DFT results

At the r2SCAN with HSE06 band edges level, N<sub>Se</sub> in bytízite (Cu<sub>3</sub>SbSe<sub>3</sub>) (multiplicity 4, Wyckoff letter c, fractional position 0.01, 0.25, 0.36) shows a (0/-1) level relative to the valence band maximum of 0.03 eV and a (0/-1) level's depth below the conduction band minimum of 1.29 eV.
At the DFT-r2SCAN level, the (110) surface of AgCu2PSe4 [I-42m] (ending in AgPSe2 over Se and, on the other side, ending in Se over 2 Cu) shows an average surface energy of 0.38 J/m^2 and a mean direction-averaged surface stress (tensile positive) of 0.9 N/m.
According to r2SCAN with HSE06 band edges, V<sub>S</sub> in OSZn<sub>2</sub> [I-42d] (in the growth limit that most favours this defect) (remark: further charges may be stable) has an E<sub>f</sub>(q = +2, E<sub>F</sub> = E<sub>VBM</sub>) of -2.10 eV, an E<sub>f</sub>(q = +1, E<sub>F</sub> = E<sub>VBM</sub>) of 0.03 eV and an E<sub>f</sub>(q = 0, E<sub>F</sub> = E<sub>VBM</sub>) of 1.65 eV.
According to DFT-r2SCAN, a statistically disordered mixed crystal of Co<sub>2</sub>Fe<sub>0.5</sub>Ta<sub>0.5</sub>Ga [Fm-3m] has a mean atomic volume of 12.2 Å³ per atom.